DFT results

formula, symmetry, case, functional, remark, result, experiment
cubic AlSb, "F-43m, #216", "(111) in-plane biaxial strain of +2.4%, no out-of-plane cell relaxation", GGA-PBEsol, doubtful, mean electronic dielectric constant ε∞ 12.70; zero-frequency electronic refractive index (directional average) 3.564, "unstrained AlSb (cubic, F-43m): electronic permittivity 10.2; unstrained AlSb (zincblende, F-43m): refractive index 3.4 (300 K)"
Pb2AlNbO6, P4/mmm, +2% biaxial strain in the (001) plane, GGA-PBE, doubtful, mean electronic dielectric constant ε∞ 7.088, -
zinc-blende BP, "F-43m, #216", -, GGA-PBE, -, mean electronic dielectric constant ε∞ 9.149; zero-frequency electronic refractive index (directional average) 3.025; birefringence (ne − no) 0.000, "electronic permittivity 8.6 (zincblende), refractive index 3.1 (zincblende, 300 K)"
zinc-blende BeTe, -, -, GGA-PBE, -, mean electronic dielectric constant ε∞ 7.482; zero-frequency electronic refractive index (directional average) 2.735; birefringence (ne − no) 0.000, "electronic permittivity 7 (zinc blende, 298 K, infrared reflection), refractive index 2.65 (at 589 nm)"
Rb2AuCuO2, C2/m, on the lattice of Cs2AuCuO2, GGA-PBEsol, doubtful, mean electronic dielectric constant ε∞ 4.000; zero-frequency electronic refractive index (directional average) 2.000, -
Hf3Si3N8, P-6, -, GGA-PBE, -, mean electronic dielectric constant ε∞ 5.479; zero-frequency electronic refractive index (directional average) 2.341; birefringence (ne − no) 0.068, -
CuAu-I Ga0.5Al0.5As, -, "+2% uniaxial deformation along [001], cell otherwise fixed", DFT-LDA, doubtful, mean electronic dielectric constant ε∞ 11.82, -
zinc-blende CdSe, -, keeping the CdS lattice, GGA-PBE, doubtful, mean electronic dielectric constant ε∞ 7.747, unstrained CdSe (P63mc): electronic permittivity 6.1
tetragonal SrNb2O6, "P4/mmm, #123", -, GGA-PBE, -, mean electronic dielectric constant ε∞ 5.984; zero-frequency electronic refractive index (directional average) 2.446; birefringence (ne − no) -0.024, -
Al2PAs, R3m, -, DFT-LDA, -, mean electronic dielectric constant ε∞ 9.015, -
trigonal GaAl2As3, "P3m1, #156", uniaxially strained by -0.8% along [1-100], GGA-PBEsol, doubtful, mean electronic dielectric constant ε∞ 10.93; zero-frequency electronic refractive index (directional average) 3.305, -
KBr, Pm-3m, -, PBE+D3(BJ), -, mean electronic dielectric constant ε∞ 2.909; zero-frequency electronic refractive index (directional average) 1.705; birefringence (ne − no) 0.000, KBr (Fm-3m): electronic permittivity 2.43; KBr (phase not stated): refractive index 1.56 (average index)